Calculated properties

monoclinic HfSbSe4 in #12, neutral Hf vacancy defect (v_Hf), relative to the pure elements, supercell of 36 atoms / r2SCAN+D3(BJ)-ATM (remark: doubtful: it includes the strain energy of another functional's geometry) / formation energy 7.59 eV
La2Pt3NiAl4 in P-4m2, neutral Pt vacancy (5-fold site), 30-atom cell, from the pure elements / SCAN+rVV10 (remark: doubtful: it includes the strain energy of another functional's geometry) / formation energy 4.02 eV